Calculated properties

monoclinic Cs2ZnSiS4 (C2, #5) / HSE06 / average volume per atom 31.7 Å³ per atom
manganese iron vanadium oxide (Mn$_2$Fe$_3$VO$_8$) (No. 8) / r2SCAN+U / average volume per atom 11.0 Å³ per atom
RhBr2Cl (Fddd) / r2SCAN+rVV10 / average volume per atom 24.6 Å³ per atom
calcium platinum boride (Ca$_2$Pt$_9$B$_6$) (No. 191) / r2SCAN / average volume per atom 15.0 Å³ per atom